First-principles data

Cr₂CsP₂ in I4/mmm; DFT-PBEsol; speed of sound (shear waves, polycrystal) 2.373 km s⁻¹; Debye temperature from elastic constants 278.5 K
SnGe in F-43m; rev-vdW-DF2; speed of sound (shear waves, polycrystal) 2.256 km s⁻¹; Debye temperature from elastic constants 239.0 K